DFT results

r2SCAN+rVV10 gives GeSbSe4 (Imm2) a heat of formation of -0.25 eV atom⁻¹.